DFT results

Within HSE, interstitial H near the interface of HfO2 on In-terminated InP(001) (0.5 Å into the amorphous HfO2 from interface 2, the lower cation-terminated (001) face of InP against HfO2, bonded to 1 H at charge +1, bonded to 1 Hf + 1 In at charge -1) (remark: one site in one model; one charge is only metastable; the defect moves or rebonds away from this site; a charge may be bound only by the small cell; this method missed its lab check) is found to have an E$_t$ − E$_v$ (+1/0), InP of 1.87 eV, a CTL (+1/0) depth below the InP CBM of -0.55 eV, an ε(+1/0) − E$_{VBM}$, a-HfO$_2$ of 3.42 eV, a thermodynamic transition level (+1/0), energy below the conduction band minimum of amorphous HfO$_2$ of 2.14 eV, an E$_t$ − E$_v$ (0/-1), InP of 1.67 eV and a CTL (0/-1) depth below the InP CBM of -0.35 eV.
Within HISS, a P vacancy near the Al$_2$O$_3$/InP(001) (In-terminated) interface (7.9 Å into the InP from interface 2, the lower cation-terminated (001) face of InP against Al2O3, at a site bonded to 4 In) (remark: one site in one model; the same calculation in HSE06 missed its lab check) is found to have an E$_t$ − E$_v$ (+3/+1), InP of 0.52 eV and an E$_t$ − E$_v$ (+1/-1), InP of 1.29 eV.